Simulation summary

With DFT (PBEsol), we obtain for AlNiRu2 (P4/mmm) an incompressibility of 250 GPa.

Calculations on Rh4CuAl5 (P4/mmm) with SOGGA11 yield an incompressibility of 168 GPa.

With MACE-MPA-0 (machine-learned potential), we obtain for InGa4As3Sb2 (Imm2) an incompressibility of 51 GPa.

Calculations on Sn2Se (P63/mmc) with DFT (PBEsol) yield an incompressibility of 51 GPa.